Computed values

[HSE06] BaSrHgGe (Imma): theoretical electronic band gap = 0.00 eV
[isotropic Eliashberg theory in r2SCAN] Zr6TiN6H2 (R3m): superconducting critical temperature T_c from the isotropic Eliashberg equations = 5.4 K
[r2SCAN+rVV10] orthorhombic Nd14Bi6O15 (#38): density ρ = 7.63 g cm⁻³, signed distance to the hull of all other phases (positive above) = 34 meV per atom, DOS(E_F) = 0.12 per eV per atom
[AMSET without the carriers' screening of phonons (r2SCAN's bands fitted to HSE06's, with spin-orbit coupling)] orthorhombic Cs2Cu7Nb3Te12 (#44), temperature: 300, bands: hse06, carriers: electrons, doping: 19: Seebeck coefficient calculated with AMSET at 300 K and an electron concentration of 10¹⁹ cm⁻³ = -382 uV/K, (S²σ)_max (n-type, T = 300 K, AMSET) = 3.6 μW/(cm K²), maximum n-type power factor along the best axis at 300 K (AMSET) = 6.8 μW/(cm K²), best-to-worst-axis S²σ ratio at 300 K from AMSET, at the electron concentration that maximizes the best-axis S²σ = 20.7, maximum n-type thermoelectric figure of merit at 300 K for an assumed κ_L = 0.10